{"formula": "Ru(0001)-(1×1)-H with H in all fcc hollows", "case": "N atom (in C9H24NO3Si, which has no bond to the surface; bonded to 3 H and C; donating an H bond to O) of reacted (3-aminopropyl)triethoxysilane (turned into C9H24NO3Si (with H from the slab, with no bond to the surface)), 0.63 nm⁻² coverage", "xc": "r²SCAN ΔSCF on r²SCAN+rVV10 geometries", "remark": "not checked against measurements; other products may be lower; a charge-transfer final state, so the main line may lie higher", "core-level N 1s binding-energy shift (relative to N bonded to 2 H and C in gaseous APTES, after adding the adsorbate-free surface's work function) [eV]": 2.42, "final-state (screening) part of the N 1s shift (relative to N bonded to 2 H and C in gaseous APTES, after adding the adsorbate-free surface's work function) [eV]": -2.34}
{"formula": "polar orthorhombic HfO2", "sg": "No. 29", "case": "tungsten incorporated on the hafnium sublattice", "xc": "HSE06", "remark": "spin-orbit coupling matters here, and is left out; less sure for a partly filled d or f shell; the host's gap may be too narrow", "(-/3-) CTL above the VBM [eV]": 5.19, "(-/3-) CTL below the CBM [eV]": 0.89, "(3-/4-) CTL above the VBM [eV]": 5.41, "(3-/4-) CTL below the CBM [eV]": 0.67}
{"formula": "CF4 on clean TiN(100)", "case": "molecularly adsorbed at 0.86 per nm²", "xc": "rev-vdW-DF2", "remark": "the same calculation in r2SCAN+rVV10 missed its lab check; the program warned about an electronic state", "energy of adsorption, negative when adsorption is favorable [eV]": -0.21}
{"formula": "the gas-phase dissociative ionization e⁻ + Ge2H4 → GeH2GeH + H⁺ + 2 e⁻", "case": "parent molecule: digermene", "xc": "ωB97M-V//ωB97X-D3(BJ)", "remark": "not checked against measurements; unsure, as CCSD(T) disagrees", "minimum energy thermochemically required for the reaction at 0 K [eV]": 16.16}